Calculated properties

G₀W₀@r²SCAN (with r²SCAN's spin-orbit coupling added) run on Hg₂CdTe₂S (space group Cmc2₁) finished: computed minimum direct band gap (G0W0+SOC) = 0.41 eV, computed G₀W₀+SOC gap difference Eg(direct) − Eg(fundamental) = 0.00 eV